Calculated properties

crystal; system; method; remark; result
the reaction N2H4* + I* → NH2NH* + HI* on Cu(111); -; optB88-vdW//rev-vdW-DF2; not checked against measurements; reaction energy at infinite separation of the adsorbed species 1.66 eV
the reaction CH2C* + O* → CHC* + OH* on Rh(100); -; optB88-vdW//rev-vdW-DF2; not checked against measurements; reaction energy at infinite separation of the adsorbed species -0.17 eV
H/Ge(001)-(2×1), H-covered everywhere but the reaction site; reaction SnCl4(g) → SnCl3* + Cl* (dissociative adsorption) at the two atoms of one dimer (bare Ge and bare Ge), 2.56 nm² cell; r²SCAN+rVV10; not checked against measurements; reaction energy relative to the separated reactants -2.64 eV
β-Si3N4(0001) (NH2: 6.0/nm², NH: 6.0/nm²); "reaction N-H* + N-AlMe(OiPr)* → (N)2Al(OiPr)* + CH4 (later ligand exchange; following N-H* + AlMe2(OiPr) → N-AlMe(OiPr)* + CH4; the grafted Al is bonded to one N and two NH2 of the surface), 1.50 nm² cell"; r²SCAN+rVV10; not checked against measurements; reaction energy to the infinitely separated products, at the most favorable site found -0.47 eV
the reaction Si3H8* → SiH3SiHSiH3* + H* on Si-terminated tetragonal WSi2(112) precovered with 9.6 Si per nm²; 1.24 nm² cell; r²SCAN+rVV10//rev-vdW-DF2; "not checked against measurements; the surface itself rearranges"; reaction energy at infinite separation of the adsorbed species -1.30 eV
Br-covered Ta(110) (0.8 Br atoms per nm² on the terrace); etch step *Ta + *Br → TaBr(g) (the Ta is an adatom, and takes Br from the terrace), 1.23 nm² cell; r²SCAN+rVV10; "not checked against measurements; the product is barely a minimum"; surface reaction energy before product desorption 0.42 eV
reaction [CH3][N]1[Si]2[N]([CH3])[C]12[CH3]* → cyclo[C(CH3)(NCH3)N(CH3)Si]* on Ni/Si-terminated NiSi(010) (axes b < a < c); -; RPBE//rev-vdW-DF2; "not checked against measurements; a bond is so stretched that an adsorbate may be little more than its pieces"; reaction energy at infinite separation of the adsorbed species 0.86 eV
*CHCO → *CHC + *O over Ir(100); -; r²SCAN+rVV10//rev-vdW-DF2; not checked against measurements; reaction energy at infinite separation of the adsorbed species -0.12 eV
the reaction CH3CH2CH3* → CH3CH2CH2* + H* on Al-terminated Ni2Al3(10-11); -; optB88-vdW//rev-vdW-DF2; not checked against measurements; reaction energy at infinite separation of the adsorbed species -0.48 eV
the reaction SiH3CH3* → CH3* + SiH3* on Si-terminated CoSi2(111) precovered with 1.8 PF3 per nm²; 1.12 nm² cell; r²SCAN+rVV10//rev-vdW-DF2; not checked against measurements; reaction energy at infinite separation of the adsorbed species -0.84 eV
reaction HfH(NH2)CpCl2* → HfH(NH2)CpCl* + Cl* on Hf/N-terminated HfN(100); -; optB88-vdW//rev-vdW-DF2; this method puts whole depositions too far uphill; reaction energy at infinite separation of the adsorbed species -0.36 eV
surface reaction CH3CH2OH(ads) → CH3CHOH(ads) + H(ads) on Mo(110) precovered with 2.3 ethylcyclopentadienyl groups per nm²; 1.75 nm² cell; optB88-vdW//rev-vdW-DF2; not checked against measurements; reaction energy at infinite separation of the adsorbed species -0.54 eV
amorphous SiO2 surface with an OH density of 4.1 nm⁻²; etch step (*O)2Si(OH)2 + H2O(g) + H2O(g) → (*O)Si(OH)3 + *OH + H2O(g) (H2O breaking the Si-O back bond, with a second H2O as the proton's relay), at a site where one Si atom starts bonded to O at 1.60, O at 1.63, O at 1.64, O at 1.64 Å, 1.45 nm² cell; HSE06-D3(BJ)//r²SCAN+rVV10; "not checked against measurements; one patch of a glass that a learned potential made; one site of one small amorphous model; the surface is metastable, as it has a lower form"; "ΔE (separated reactants → separated products) -0.14 eV; overall reaction energy at the most favorable site found, separated reactants to separated products -0.42 eV; final-state energy before desorption, relative to the separated reactants -0.84 eV"
CuCl(110) surface; ligand transfer Cl* + Ga(CH3)3 → CH3* + GaCl(CH3)2, which hands CH3 to a top Cu atom (originally bonded to 3 Cl), 1.60 nm² cell; ωB97M-V//r²SCAN+rVV10; "not checked against measurements; other bonds change too; the whole slab distorted, so it may not be the real surface"; final-state energy before desorption, relative to the separated reactants -0.04 eV
Al(CH3)3(a) + NiCl2(a) → Al(CH3)3Cl(a) + NiCl(a) on a Ni(111) surface; -; r²SCAN+rVV10//rev-vdW-DF2; "this method puts whole depositions too far uphill; a bond is so stretched that an adsorbate may be little more than its pieces"; reaction energy at infinite separation of the adsorbed species 0.12 eV
splitting of H2* into 2 H* on Al-terminated Al3Ta(110) with Al precoverage of 17.2 per nm²; 1.4 nm² cell; rev-vdW-DF2; "not checked against measurements; a stray imaginary mode, so a lower structure may lie near"; reaction energy at infinite separation of the adsorbed species 0.07 eV
elementary step CO2* → CO* + O* on Si-terminated MoSi2(112) (tetragonal phase) at an initial O* coverage of 12.1 nm⁻²; 1.24 nm² cell; RPBE//rev-vdW-DF2; "not checked against measurements; the surface itself rearranges; the layer rearranges into a higher form than its reference, and a lower one may exist; the layer has a lower arrangement that the search missed; may include a further rebuilding of the surface"; reaction energy at infinite separation of the adsorbed species -0.41 eV
F elimination from adsorbed SiFCH3 to adsorbed SiCH3 on Si-terminated ZrSi2(021) (lattice axes c < a < b); -; r²SCAN+rVV10//rev-vdW-DF2; not checked against measurements; reaction energy at infinite separation of the adsorbed species -0.32 eV
reaction Hf(N(CH3)2)4* → Hf(N(CH3)2)3* + N(CH3)2* on Si-terminated HfSi(210) (axes b < c < a); -; r²SCAN+rVV10//rev-vdW-DF2; this method puts whole depositions too far uphill; reaction energy at infinite separation of the adsorbed species -0.40 eV
dissociation of adsorbed SiH2Cl2 into adsorbed SiH2Cl and Cl on the Br-covered, Si-terminated Mo3Si(110) surface (7.4 Br nm⁻²); 1.35 nm² cell; optB88-vdW//rev-vdW-DF2; not checked against measurements; reaction energy at infinite separation of the adsorbed species 1.52 eV
reaction AlH2(dmap)* → AlH2* + dmap* on Al/Cu-terminated θ-CuAl2(101); dmap: 1-dimethylamino-2-propoxide; RPBE//rev-vdW-DF2; "this method puts whole depositions too far uphill; a bond is so stretched that an adsorbate may be little more than its pieces"; reaction energy at infinite separation of the adsorbed species 0.55 eV
the reaction CH3OH* → CH2OH* + H* on Ru(0001) precovered with 1.3 dmpd per nm²; 1.59 nm² cell, dmpd: 2,4-dimethylpentadienyl; rev-vdW-DF2; not checked against measurements; reaction energy at infinite separation of the adsorbed species -0.21 eV
(2×1)-reconstructed Si0.5Ge0.5(100) surface with each dimer atom terminated by one hydrogen atom; "etch step (*Si)GeH3 → *SiH + GeH2(g) (GeH2 leaving; once the site has reacted with 2 H2), at the Ge that starts bonded to H at 1.53, H at 1.53, H at 1.54 and Si at 2.40 Å, whose 1.53 Å bond breaks, whose 2.40 Å bond breaks, 1.22 nm² cell"; RPBE//r²SCAN+rVV10; "r2SCAN+rVV10 missed its lab check on desorption; may include the relief of strain in an etched pit; one random arrangement of the alloy"; rxn energy (to sep. products) 1.12 eV
Al(N(CH3)2)3* + CuCl* → Al(N(CH3)2)3Cl* + Cu* on Al/Cu-terminated η2-CuAl(001), axes b < c < a; -; rev-vdW-DF2; this method puts whole depositions too far uphill; reaction energy at infinite separation of the adsorbed species -0.04 eV